[PBEsol] LiIn2BiS2 (space group I-4m2): c33 = 29.70 GPa, c44 = 17.92 GPa, Poisson's ratio from the Hill-averaged bulk and shear moduli = 0.332, longitudinal acoustic velocity (polycrystalline average) = 3.120 km/s, transverse sound velocity vt of the polycrystalline aggregate = 1.563 km/s, elastic Debye temperature θD = 174.8 K